First-principles data

Compound; Space group; System; Theory; Remark; Energy of formation [eV]
BaMnO3; #160; neutral vacant Mn site (site 3 of 3), 30-atom simulation cell, with respect to the elemental phases; r2SCAN+rVV10; -; 8.55
TiTa3Co8; #115; neutral Ti-on-Ta antisite (next to 12 Co and 4 Ta), 24-atom simulation cell, with respect to the elemental phases; r2SCAN+rVV10; doubtful: it includes the strain energy of another functional's geometry; -0.20
Sn4S6SeTe; #8; neutral vacant S site (site 4 of 4), 24-atom simulation cell, with respect to the elemental phases; DFT-r2SCAN; -; 1.63
Y2Fe2CSi2; #12; neutral Y-on-Fe antisite, 28-atom simulation cell, with respect to the elemental phases; DFT-HSE06; doubtful: it includes the strain energy of another functional's geometry; 2.88
CaRhGe2; #12; neutral Ge-on-Rh antisite, 32-atom simulation cell, with respect to the elemental phases; DFT-PBEsol; -; 0.99
Ca2IrAgC; #123; neutral Xe at an interstitial site, 30-atom simulation cell, with respect to the elemental phases; DFT-HSE06; doubtful: it includes the strain energy of another functional's geometry; 5.05
Pt4GaSn; #123; neutral Pt-on-Sn antisite, 24-atom simulation cell, with respect to the elemental phases; SCAN; doubtful: it includes the strain energy of another functional's geometry; 2.44
Zr3N2; R-3c; neutral Zr interstitial, 30-atom cell, Zr-rich; DFT-PBEsol; -; 6.85
Ga2Al3; #166; neutral Al interstitial, in the aluminum-rich limit, using a cell of 65 atoms; DFT-PBEsol; doubtful: a label or description may not fit the structure that was computed; 1.38
alpha-NbO2; #88; neutral vacant O site (site 3 of 4), in the oxygen-rich limit, using a cell of 48 atoms; DFT-PBEsol; -; 5.85
YCu3Al2; #191; neutral Cu-on-Al antisite, 36-atom simulation cell, with respect to the elemental phases; r2SCAN+SOC; doubtful: it includes the strain energy of another functional's geometry; 0.72
Mg3Pt3In2; #193; neutral Mg-on-In antisite, 32-atom simulation cell, with respect to the elemental phases; r2SCAN-L; doubtful: it includes the strain energy of another functional's geometry; -0.68